Within PBE, a neutral Pd self-interstitial in palladinite (palladium(II) oxide) (supercell of 32 atoms, under palladium-rich conditions) (remark: doubtful) is found to have a formation energy E_f of 3.1 eV. A neutral Al-on-Ga antisite in GaAlInScO6 (space group No. 146) (40-atom simulation cell, with respect to the elemental phases) was studied in RPBE (remark: doubtful: it includes the strain energy of another functional's geometry), where its formation energy E_f equals -2.9 eV.